Al2PAs [Cm], (010) surface, 7.9 Å film by PBE+D3 (remark: doubtful: it includes the strain energy of another functional's geometry) → specific surface energy 1.01 J/m2
rhombohedral InGaN2(11-20) [R3m], 5.1 Å film by vdW-DF-cx (remark: doubtful: it includes the strain energy of another functional's geometry) → specific surface energy 1.66 J/m2
orthorhombic CsPbBr3(010), 4.5 Å film by PET-MAD-S 1.6 (machine-learned potential) → specific surface energy 0.14 J/m2
beta-Sn3N4(0001), 8.6 Å film by PBEsol → specific surface energy 1.71 J/m2
zincblende HgTe(110), 4.7 Å film by SevenNet-0 (machine-learned potential) → specific surface energy 0.04 J/m2
monoclinic In3GaSb4(010) [Cm], 11.6 Å film by PET-OMat-S (machine-learned potential) → specific surface energy 0.36 J/m2
AlGa2P3 [Cmc21], (100) surface, 11.6 Å film by MACE-MPA-0 (machine-learned potential) → specific surface energy 0.64 J/m2
IrPd3 [P-3m1], (10-10) surface, 4.7 Å film by LDA → specific surface energy 2.00 J/m2